First-principles data

InGaZnO4 (amorphous, quench rate = 3 K/ps), O atom (of a hydroxyl; neighbours In at 2.22 Å (which has 6 O), In at 2.25 Å (6 O), Zn at 2.32 Å (5 O); H at 0.976 Å; 0.98 Å from the defect) at interstitial H (charge +1; as a hydroxyl; nearest metals Zn at 2.3 Å, In at 2.7 Å, In at 2.7 Å, In at 2.8 Å and Zn at 3.0 Å); LAK with a full core hole on r2SCAN geometries (remark: such values missed their lab check; a learned potential made the glass); O K-edge onset energy relative to that of the same atom in the defect-free cell: 1.93 eV; O K-edge XANES centroid shift (same atom, with defect minus without): 0.58 eV
Si(111), with one H on each top Si atom, C atom (in C5H3F6O2; bonded to 2 C and O) of reacted hexafluoroacetylacetone (enol) (turned into C5H3F6O2 (with H from the slab, on Si)), coverage 0.87 per nm²; HSE06 ΔSCF on r2SCAN+rVV10 geometries (remark: its lab check passed, but had no case like this; other products may be lower); binding energy E_b of the carbon 1s level with respect to the vacuum level of the surface without adsorbates (calibrated to one measured line): 291.74 eV
aminated m-HfO2(001) with 3.8 bridging NH2 and 3.8 bridging OH per nm², etch step *Hf + *NH2 + HF(g) + H2O(g) → *Hf-F + H2O(g) + NH3(g) (HF turning NH2 into NH3, with H2O as the proton's relay), 1.06 nm² slab cell; HSE06-D3(BJ)//r2SCAN+rVV10 (remark: not checked against measurements; a better way to the gas may need less; the surface is metastable, as it has a lower form); highest overall barrier between any state and a later state, with the desorption step counted: 1.76 eV
reaction Ru(cymene)(tmm)* → Ru(cymene)* + tmm* on Ru(0001) precovered with 10.1 H per nm², 1.59 nm² cell, cymene: p-cymene, tmm: trimethylenemethane; optB88-vdW//rev-vdW-DF2 (remark: the same calculation in rev-vdW-DF2 missed its lab check on clean surfaces' barriers; the search may have missed a lower arrangement of the layer; the path may rise further; only an estimate, as no saddle converged); reaction barrier measured from the adsorbed reactant: 0.07 eV
*Al(CH3)2ClF → *Al(CH3)ClF + *CH3 on the Al-terminated (100) facet of RuAl; rev-vdW-DF2; d_TS(Al-C), breaking bond: 3.59 Å; imaginary frequency of the transition state (magnitude, rigid slab): 197 cm^-1; net Bader charge of the adsorbate at the transition state: -1.22 e; ZPE correction to E_a,fwd: -0.03 eV
amorphous Ta2O5 with 4.7 OH per nm², reaction O-H* + HfCl4 → O-HfCl3* + HCl at a full inhibitor layer of bis(dimethylamino)dimethylsilane (bound by SiMe2(NMe2)2 + H* → SiC4H12N* + C2H7N; 3.1 per nm²), less one molecule per cell,, 1.27 nm² cell, gas at 10 Pa; transition-state theory on ωB97M-V//r2SCAN+rVV10 (remark: not checked against measurements; one patch of a glass that a learned potential made; other bonds change too; the slab has a lower form; with estimated vibrations); log10 of the net rate per site in s⁻¹ at 150 °C, ignoring competing reactions: 3.4; log10 of the net rate per site in s⁻¹ at 250 °C, ignoring competing reactions: 2.6; log10 of the net rate per site in s⁻¹ at 350 °C, ignoring competing reactions: 2.1
non-crystalline SiO2 with 4.1 surface OH groups per square nanometer, reaction [C11H19O2]* + HfCp(NMe2)3 → NMe2* + [C11H19O2]Hf(C5H5)(NMe2)2 (HfCp(NMe2)3 = (cyclopentadienyl)tris(dimethylamido)hafnium) at a full inhibitor layer of 2,2,6,6-tetramethyl-3,5-heptanedione (enol) (bound by Hthd + OH* → C11H19O2* + H2O; 1.4 per nm²), supercell area 1.45 nm², p_gas = 10 Pa; transition-state theory on r2SCAN+rVV10 (remark: not checked against measurements; from a constrained structure, not a true saddle; one patch of a glass that a learned potential made; the final products' energy is unknown; the reference layer relaxed to a lower form; the slab has a lower form; with estimated vibrations); log10 of the net rate per site in s⁻¹ at 150 °C, ignoring competing reactions: -47.6; log10 of the net rate per site in s⁻¹ at 250 °C, ignoring competing reactions: -39.6; log10 of the net rate per site in s⁻¹ at 350 °C, ignoring competing reactions: -34.2
zero-bias junction of w-Al0.67Sc0.33N(0001) with N-terminated VN(111) on both sides, 8 cation layers thick, ordered alloy with minority cations in zigzag chains, rock-salt VN strained to match the film, abrupt interfaces, single domain; PBEsol on r2SCAN+rVV10 geometries (remark: the same calculation in HSE06 missed its lab check; an electrode reconstructed; sensitive to spin); conduction-band offset from the electrode Fermi level (P away from the interface): 1.92 eV; Φ_n (P pointing toward the interface): 1.88 eV; p-type SBH (polarization away from the interface): 0.78 eV; E_F − E_V at the interface that the polarisation points towards: 0.83 eV
BaZrO3 perovskite, (111) layer biaxially strained by +2%, R-3c space group; r2SCAN+rVV10 (remark: not checked against measurements); effective number of neighbours coordinating zirconium: 6; maximum Zr displacement from the ideal position: 0.00 Å; maximum O displacement from the ideal position: 0.06 Å
bare W(100) slab, one impact of a neutral 25 eV He atom, perpendicular impact on a slab at 0 K, lateral offsets of 1.27 Å from an uppermost W and 1.01 Å from W lying 1.5 Å below the top, depth positive below the highest host atom; r2SCAN molecular dynamics (remark: one trajectory, not a mean); projectile depth after 0.4 fs: -3.27 Å; projectile depth after 2.2 fs: -2.62 Å; projectile depth after 4.1 fs: -1.97 Å; projectile depth after 6 fs: -1.32 Å; projectile depth after 8 fs: -0.68 Å; projectile depth after 10.1 fs: -0.04 Å
dissociation of adsorbed CH3C(O)CHCCH into adsorbed CH2C(O)CHCCH and H on the Al/Ir-terminated IrAl(110) surface; rev-vdW-DF2; d_TS(C-H), breaking bond: 1.53 Å; imaginary frequency of the transition state (magnitude, rigid slab): 614 cm^-1; net Bader charge of the adsorbate at the transition state: -1.51 e; ZPE correction to E_a,fwd: -0.19 eV
polar o-phase (Pca21) Hf0.5Zr0.5O2 (111) layer between two grounded Rh (111) contacts, 8 cation planes thick, ordered alloy, fcc Rh strained to fit the film, abrupt single-domain model, polarization counted from cubic fluorite, at the interface that the polarization points toward; r2SCAN+rVV10 (remark: not checked against measurements); Hf(film)–Rh(electrode) contacts per unit interface area: 13.3 per nm²; closest Hf(film)···Rh(electrode) contact: 2.91 Å; average Hf(film)–Rh(electrode) contact distance: 3.24 Å